DFT results

AgBaYTe3 (Cmcm, no. 63) by HSE06 -> calculated least direct gap 1.70 eV
Tl2PbO2 (P-3m1, no. 164) by r2SCAN+rVV10 -> calculated least direct gap 0.34 eV
LiMnCrF6 (P42nm) by HSE06 -> calculated least direct gap 4.91 eV, density 3.63 g/cm³; vs measured: LiMnCrF6 (trigonal, P321): density 3.698 g/cm³ (X-ray density)
Rb2CuAuBr6 (I4/mmm, no. 139) by HSE06 -> calculated least direct gap 0.77 eV